transition-state theory with Eckart tunneling on ωB97M-V//ωB97X-D3(BJ) gives the gas-phase formation of Si(CH3)4 and Al(CH3)2F from SiF(CH3)3 and Al(CH3)3 via ligand exchange (remark: not checked against measurements) a log10 of the high-pressure-limit rate constant (cm³ molecule⁻¹ s⁻¹) at 100 °C of -24.8, a log10 of the high-pressure-limit rate constant (cm³ molecule⁻¹ s⁻¹) at 200 °C of -22.7, a log10 of the high-pressure-limit rate constant (cm³ molecule⁻¹ s⁻¹) at 300 °C of -21.3 and a log10 of the high-pressure-limit rate constant (cm³ molecule⁻¹ s⁻¹) at 400 °C of -20.3. transition-state theory with Eckart tunneling on r²SCAN-D4//ωB97X-D3(BJ) gives the gas-phase ligand exchange MoBr4 + SiH3N(CH3)2 → Mo(N(CH3)2)Br3 + SiH3Br (remark: not checked against measurements; a lower saddle may exist; overstated, as the saddle lies below the reactants) a log10 of the high-pressure-limit rate constant (cm³ molecule⁻¹ s⁻¹) at 100 °C of -17.7, a log10 of the high-pressure-limit rate constant (cm³ molecule⁻¹ s⁻¹) at 200 °C of -17.2, a log10 of the high-pressure-limit rate constant (cm³ molecule⁻¹ s⁻¹) at 300 °C of -16.8 and a log10 of the high-pressure-limit rate constant (cm³ molecule⁻¹ s⁻¹) at 400 °C of -16.6. transition-state theory with Eckart tunneling on CCSD(T)//ωB97X-D3(BJ) gives the protonolysis reaction WOCl3F(g) + HCl(g) → WOCl4(g) + HF(g) (remark: the same calculation in ωB97M-V missed its lab check on rates; its basis overbinds saddles with such heavy atoms, so the barrier is probably too low) a log10 of the high-pressure-limit rate constant (cm³ molecule⁻¹ s⁻¹) at 100 °C of -20.5, a log10 of the high-pressure-limit rate constant (cm³ molecule⁻¹ s⁻¹) at 200 °C of -19.1, a log10 of the high-pressure-limit rate constant (cm³ molecule⁻¹ s⁻¹) at 300 °C of -18.1 and a log10 of the high-pressure-limit rate constant (cm³ molecule⁻¹ s⁻¹) at 400 °C of -17.4. transition-state theory with Eckart tunneling on r²SCAN-D4//ωB97X-D3(BJ) (ωB97X-V for some structures) predicts that the gas-phase reaction MoO2Br2 + Si(OH)3(Si(OH)3) → MoO2(Si(OH)3)Br + SiBr(OH)3 (second reactant: a molecular model of an oxygen vacancy, which is an Si-Si bond; surface modeled: silica) (remark: not checked against measurements; another of the model's groups binds in the highest saddle, which may lie too low; a far lower saddle may exist; another path may be far faster) has a log10 of the high-pressure-limit rate constant (cm³ molecule⁻¹ s⁻¹) at 100 °C of -29.4, a log10 of the high-pressure-limit rate constant (cm³ molecule⁻¹ s⁻¹) at 200 °C of -26.9, a log10 of the high-pressure-limit rate constant (cm³ molecule⁻¹ s⁻¹) at 300 °C of -25.2 and a log10 of the high-pressure-limit rate constant (cm³ molecule⁻¹ s⁻¹) at 400 °C of -24.0. transition-state theory with Eckart tunneling on PBE0-D3(BJ)//ωB97X-D3(BJ) predicts that the gas-phase formation of WO2ClI and SiH2ClI from WO2Cl2 and SiH2I2 via ligand exchange (remark: not checked against measurements) has a log10 of the high-pressure-limit rate constant (cm³ molecule⁻¹ s⁻¹) at 100 °C of -27.6, a log10 of the high-pressure-limit rate constant (cm³ molecule⁻¹ s⁻¹) at 200 °C of -25.0, a log10 of the high-pressure-limit rate constant (cm³ molecule⁻¹ s⁻¹) at 300 °C of -23.3 and a log10 of the high-pressure-limit rate constant (cm³ molecule⁻¹ s⁻¹) at 400 °C of -22.1. transition-state theory with Eckart tunneling on ωB97M-V//ωB97X-D3(BJ) gives the gas-phase abstraction MoHCp(CO)3 + Cl → MoCp(CO)3 + HCl (remark: not checked against measurements; in ωB97M-V at 300 °C it's limited by collisions, so only an upper bound; overstated, as the saddle lies below the reactants) a log10 of the high-pressure-limit rate constant (cm³ molecule⁻¹ s⁻¹) at 100 °C of -9.4, a log10 of the high-pressure-limit rate constant (cm³ molecule⁻¹ s⁻¹) at 200 °C of -9.4, a log10 of the high-pressure-limit rate constant (cm³ molecule⁻¹ s⁻¹) at 300 °C of -9.3 and a log10 of the high-pressure-limit rate constant (cm³ molecule⁻¹ s⁻¹) at 400 °C of -9.3. transition-state theory with Eckart tunneling on r²SCAN-D4//ωB97X-D3(BJ) gives the gas-phase ligand exchange via proton transfer TaCl5 + CH3C(O)OH → Ta(CH3C(O)O)Cl4 + HCl (remark: the same calculation in ωB97M-V missed its lab check on rates; part of the path wasn't followed, so the barrier may be higher; overstated, as the saddle lies below the reactants) a log10 of the high-pressure-limit rate constant (cm³ molecule⁻¹ s⁻¹) at 100 °C of -13.6, a log10 of the high-pressure-limit rate constant (cm³ molecule⁻¹ s⁻¹) at 200 °C of -13.7, a log10 of the high-pressure-limit rate constant (cm³ molecule⁻¹ s⁻¹) at 300 °C of -13.7 and a log10 of the high-pressure-limit rate constant (cm³ molecule⁻¹ s⁻¹) at 400 °C of -13.6. transition-state theory with Eckart tunneling on r²SCAN-D4//ωB97X-D3(BJ) gives the gas-phase protolysis WH2Cp2 + CH3SH → WH(CH3S)Cp2 + H2 (remark: the same calculation in ωB97M-V missed its lab check on rates) a log10 of the high-pressure-limit rate constant (cm³ molecule⁻¹ s⁻¹) at 100 °C of -40.9, a log10 of the high-pressure-limit rate constant (cm³ molecule⁻¹ s⁻¹) at 200 °C of -35.2, a log10 of the high-pressure-limit rate constant (cm³ molecule⁻¹ s⁻¹) at 300 °C of -31.5 and a log10 of the high-pressure-limit rate constant (cm³ molecule⁻¹ s⁻¹) at 400 °C of -28.8. transition-state theory with Eckart tunneling on r²SCAN-D4//ωB97X-D3(BJ) predicts that the gas-phase formation of IrH2F4 and AlH2F from IrHF5 and AlH3 via ligand exchange (remark: not checked against measurements; in ωB97M-V at 300 °C it's limited by collisions, so only an upper bound; needs a change of spin, so may be far slower; overstated, as the saddle lies below the reactants; a path in another spin may be far faster; strong spin-orbit coupling is left out) has a lg(k/cm³ molecule⁻¹ s⁻¹) for reaction on the quartet spin surface at 100 °C and p → ∞ of -9.4, a lg(k/cm³ molecule⁻¹ s⁻¹) for reaction on the quartet spin surface at 200 °C and p → ∞ of -9.3, a lg(k/cm³ molecule⁻¹ s⁻¹) for reaction on the quartet spin surface at 300 °C and p → ∞ of -9.3 and a lg(k/cm³ molecule⁻¹ s⁻¹) for reaction on the quartet spin surface at 400 °C and p → ∞ of -9.2. transition-state theory with Eckart tunneling on r²SCAN-D4//ωB97X-D3(BJ) gives Pt(CH2CHCH2)2 + N2O → PtO(CH2CHCH2)2 + N2 (O transfer, gas phase) (remark: the same calculation in ωB97M-V missed its lab check on rates; a far lower saddle may exist) a log10 of the high-pressure-limit rate constant (cm³ molecule⁻¹ s⁻¹) at 100 °C of -38.1, a log10 of the high-pressure-limit rate constant (cm³ molecule⁻¹ s⁻¹) at 200 °C of -32.6, a log10 of the high-pressure-limit rate constant (cm³ molecule⁻¹ s⁻¹) at 300 °C of -29.0 and a log10 of the high-pressure-limit rate constant (cm³ molecule⁻¹ s⁻¹) at 400 °C of -26.4. transition-state theory with Eckart tunneling on CCSD(T)//ωB97X-D3(BJ) gives the formation of RhH(CH2CHCH2)(GeH3)(CO)2 from Rh(CH2CHCH2)(CO)2 and GeH4 by gas-phase oxidative addition (remark: the same calculation in ωB97M-V missed its lab check on rates; part of the path wasn't followed, so the barrier may be higher; may be far slower at low pressure; its basis overbinds saddles with such heavy atoms, so the barrier is probably too low) a log10 of the high-pressure-limit rate constant (cm³ molecule⁻¹ s⁻¹) at 100 °C of -14.3, a log10 of the high-pressure-limit rate constant (cm³ molecule⁻¹ s⁻¹) at 200 °C of -14.2, a log10 of the high-pressure-limit rate constant (cm³ molecule⁻¹ s⁻¹) at 300 °C of -14.1 and a log10 of the high-pressure-limit rate constant (cm³ molecule⁻¹ s⁻¹) at 400 °C of -14.0. transition-state theory with Eckart tunneling on r²SCAN-D4//ωB97X-D3(BJ) predicts that the gas-phase protolysis Rh(EtCp)(cod) + CH3OH → Rh(CH3O)(cod) + EtCpH (EtCpH: 1-ethylcyclopentadiene, cod: 1,5-cyclooctadiene) (remark: the same calculation in ωB97M-V missed its lab check on rates) has a log10 of the high-pressure-limit rate constant (cm³ molecule⁻¹ s⁻¹) at 100 °C of -28.7, a log10 of the high-pressure-limit rate constant (cm³ molecule⁻¹ s⁻¹) at 200 °C of -24.5, a log10 of the high-pressure-limit rate constant (cm³ molecule⁻¹ s⁻¹) at 300 °C of -22.4 and a log10 of the high-pressure-limit rate constant (cm³ molecule⁻¹ s⁻¹) at 400 °C of -21.2. transition-state theory with Eckart tunneling on ωB97M-V//ωB97X-D3(BJ) predicts that the gas-phase protolysis Ru(acac)2(CO)2 + N2H4 → Ru(NH2NH)(acac)(CO)2 + Hacac (Hacac: acetylacetone (enol), acac: acetylacetonate) (remark: this method missed its lab check on rates) has a log10 of the high-pressure-limit rate constant (cm³ molecule⁻¹ s⁻¹) at 100 °C of -27.1, a log10 of the high-pressure-limit rate constant (cm³ molecule⁻¹ s⁻¹) at 200 °C of -24.5, a log10 of the high-pressure-limit rate constant (cm³ molecule⁻¹ s⁻¹) at 300 °C of -22.7 and a log10 of the high-pressure-limit rate constant (cm³ molecule⁻¹ s⁻¹) at 400 °C of -21.4. transition-state theory with Eckart tunneling on PBE0-D3(BJ)//ωB97X-D3(BJ) gives the gas-phase silylation Co(Me-amd)2 + SiH4 → Co(Me-amd)(SiH3) + HMe-amd (HMe-amd: N,N'-dimethylacetamidine, Me-amd: N,N'-dimethylacetamidinate) (remark: not checked against measurements) a log10 of the high-pressure-limit rate constant (cm³ molecule⁻¹ s⁻¹) at 100 °C of -21.8, a log10 of the high-pressure-limit rate constant (cm³ molecule⁻¹ s⁻¹) at 200 °C of -19.7, a log10 of the high-pressure-limit rate constant (cm³ molecule⁻¹ s⁻¹) at 300 °C of -18.4 and a log10 of the high-pressure-limit rate constant (cm³ molecule⁻¹ s⁻¹) at 400 °C of -17.4. transition-state theory with Eckart tunneling on PBE0-D3(BJ)//ωB97X-D3(BJ) predicts that the gas-phase oxidative addition PtCl2(CO) + H2S → PtH(SH)Cl2(CO) (remark: the same calculation in ωB97M-V missed its lab check on rates; overstated, as the saddle lies below the reactants; may be far slower at low pressure; the pair may be trapped as a complex) has a log10 of the high-pressure-limit rate constant (cm³ molecule⁻¹ s⁻¹) at 100 °C of -10.6, a log10 of the high-pressure-limit rate constant (cm³ molecule⁻¹ s⁻¹) at 200 °C of -11.2, a log10 of the high-pressure-limit rate constant (cm³ molecule⁻¹ s⁻¹) at 300 °C of -11.6 and a log10 of the high-pressure-limit rate constant (cm³ molecule⁻¹ s⁻¹) at 400 °C of -11.8. transition-state theory with Eckart tunneling on PW6B95-D3(BJ)//ωB97X-D3(BJ) gives the protonolysis reaction AlF3(g) + PH3(g) → Al(PH2)F2(g) + HF(g) (remark: the same calculation in ωB97M-V missed its lab check on rates) a log10 of the high-pressure-limit rate constant (cm³ molecule⁻¹ s⁻¹) at 100 °C of -25.9, a log10 of the high-pressure-limit rate constant (cm³ molecule⁻¹ s⁻¹) at 200 °C of -23.0, a log10 of the high-pressure-limit rate constant (cm³ molecule⁻¹ s⁻¹) at 300 °C of -21.2 and a log10 of the high-pressure-limit rate constant (cm³ molecule⁻¹ s⁻¹) at 400 °C of -19.9.